{"formula": "In3Pd5", "sg": "Pbam, no. 55", "case": "under biaxial strain of -1% in the (010) plane", "xc": "PET-OMat-S (machine-learned potential)", "strain-induced change in total energy [meV atom⁻¹]": 2.009, "mean in-plane stress (negative in compression) [GPa]": -1.887}
{"formula": "AsGaInP", "sg": "P3m1, no. 156", "case": "under biaxial strain of +2% in the (0001) plane", "xc": "SevenNet-l3i5 (machine-learned potential)", "strain-induced change in total energy [meV atom⁻¹]": 6.979, "mean in-plane stress (negative in compression) [GPa]": 2.163}
{"formula": "orthorhombic perovskite rubidium niobate", "case": "+2.4% strain along the [001] axis, no transverse cell relaxation", "xc": "rev-vdW-DF2", "strain-induced change in total energy [meV atom⁻¹]": 3.387, "applied uniaxial stress (σ > 0 for tension) [GPa]": 3.062}
{"formula": "Ag3Co2Cu11", "sg": "P3m1, no. 156", "case": "-2.4% strain along the [0001] axis, no transverse cell relaxation", "xc": "MACE-MPA-0 (machine-learned potential)", "strain-induced change in total energy [meV atom⁻¹]": 5.104, "applied uniaxial stress (σ > 0 for tension) [GPa]": -5.330}
{"formula": "HgTe2Zn", "sg": "R3m, no. 160", "case": "+3% (0001) biaxial strain, out-of-plane dimension fixed", "xc": "Stillinger-Weber (force field)", "strain-induced change in total energy [meV atom⁻¹]": 19.56, "mean in-plane stress (negative in compression) [GPa]": 3.207}
{"formula": "Mo2Ta2W", "sg": "Fmmm, no. 69", "case": "+1.6% strain along the [001] axis, no transverse cell relaxation", "xc": "EAM (force field)", "strain-induced change in total energy [meV atom⁻¹]": 4.907, "applied uniaxial stress (σ > 0 for tension) [GPa]": 5.879}
{"formula": "HfOSe", "case": "nanosheet, biaxial in-plane strain ε = +1%", "xc": "DFT-PBE", "strain-induced change in total energy [meV atom⁻¹]": 3.179, "mean normal membrane stress (tension positive) [N/m]": 1.462}
{"formula": "MoS4Se2W2", "case": "nanosheet, biaxial in-plane strain ε = +1.5%", "xc": "Stillinger-Weber (force field)", "strain-induced change in total energy [meV atom⁻¹]": 5.812, "mean normal membrane stress (tension positive) [N/m]": 2.038}
{"formula": "hafnium germanate", "sg": "Cmmm, no. 65", "case": "sheared by +3.6% between the [001] and [100] axes", "xc": "DFT-PBE", "strain-induced change in total energy [meV atom⁻¹]": 6.835, "σ_shear [GPa]": 5.310}
{"formula": "AlInP2", "sg": "P-4m2, no. 115", "case": "+1% [001] uniaxial strain", "xc": "revPBE+D3(BJ)", "strain-induced change in total energy [meV atom⁻¹]": 0.447, "applied uniaxial stress (σ > 0 for tension) [GPa]": 0.694}
{"formula": "B2 RuTi", "case": "under biaxial strain of -0.8% in the (110) plane", "xc": "SevenNet-l3i5 (machine-learned potential)", "strain-induced change in total energy [meV atom⁻¹]": 1.699, "mean in-plane stress (negative in compression) [GPa]": -2.337}
{"formula": "HfN3Ti2", "sg": "C2/m, no. 12", "case": "under biaxial strain of +3% in the (001) plane", "xc": "DFT-PBEsol", "remark": "doubtful", "strain-induced change in total energy [meV atom⁻¹]": 29.38}
{"formula": "Bi2SeTe2", "case": "nanosheet, biaxial in-plane strain ε = +2.4%", "xc": "PBE+D3", "strain-induced change in total energy [meV atom⁻¹]": 9.044, "mean normal membrane stress (tension positive) [N/m]": 1.782}
{"formula": "CoMnNi6", "sg": "Pmm2, no. 25", "case": "+1.5% [001] uniaxial strain", "xc": "MEAM (force field)", "strain-induced change in total energy [meV atom⁻¹]": 1.776, "applied uniaxial stress (σ > 0 for tension) [GPa]": 3.369}
{"formula": "B20 ruthenium monosilicide", "case": "+3% [111] uniaxial strain", "xc": "DFT-PBEsol", "strain-induced change in total energy [meV atom⁻¹]": 11.71, "applied uniaxial stress (σ > 0 for tension) [GPa]": 9.790}
{"formula": "pyrochlore gadolinium stannate", "case": "under biaxial strain of -3% in the (001) plane", "xc": "PET-OMat-S (machine-learned potential)", "strain-induced change in total energy [meV atom⁻¹]": 25.27, "mean in-plane stress (negative in compression) [GPa]": -10.37}